Simulation summary

Crystal, System, Method, Remark, Result
Si(ads) on the Cu (110) facet, "most favorable site, 1.8 Si atoms nm⁻²", rev-vdW-DF2, -, vertical position of Si above the clean surface's outermost atoms 1.07 Å; shortest Si–Cu distance 2.38 Å; Bader charge on Si 0.14 e
transition state for diffusion of Si into the Al-terminated γ-TiAl(110) surface, "indices of the four-atom cell, 1.5 Si atoms/nm², between its most stable site up to 2.15 Å deep and that 2.15 to 5 Å deep", rev-vdW-DF2, the saddle leads to a state with a displaced host atom, vertical position of Si above the clean surface's outermost atoms -4.13 Å; shortest Si–Al distance 2.27 Å; shortest Si–Ti distance 2.41 Å; Bader charge on Si -2.49 e